DFT results

1. low-density a-InGaZnO₄ (ρ = 5.24 g/cm³), Zn atom (bonded to 4 O; 2.36 Å from the defect) at interstitial H (charge -1; as a hydroxyl; nearest metals Zn at 2.4 Å, Zn at 2.4 Å, Ga at 2.6 Å, In at 2.9 Å and In at 3.5 Å): HSE06 on r²SCAN geometries (remark: such values missed their lab check; a learned potential made the glass; it may ionize in a larger cell; metals trap two of the electrons, and in HSE06 such forms are almost never as stable as charge +1) ⁶⁷Zn quadrupolar coupling constant C_Q -11.2 MHz
2. amorphous oxide with a metal composition of In:Ga:Zn = 1:1:2, Zn atom (bonded to 4 O; 3.98 Å from the defect) at an O vacancy holding one H (charge +1; as H on metal; the missing O was bonded to 1 In, 1 Ga and 2 Zn; nearest metals Zn at 2.0 Å, Zn at 2.0 Å, In at 2.2 Å, Ga at 2.5 Å and Zn at 3.4 Å): LAK on r²SCAN geometries (remark: such values missed their lab check; a learned potential made the glass) ⁶⁷Zn quadrupolar coupling constant C_Q 24.6 MHz